C on Ga's site with added H near the interface of Si3N4 on the polar faces of GaN, 5.7 Å into the GaN from interface 1, the Ga face, (0001), of GaN against Si3N4 by TASK (remark: one site in one model; shallow levels aren't counted; the passivant doesn't stay bonded at the defect) → stable charge state q at E$_{F}$ = E$_{V}$ (GaN) 2 e, stable defect charge state at E$_{F}$ = E$_{C}$ of GaN 0.00 e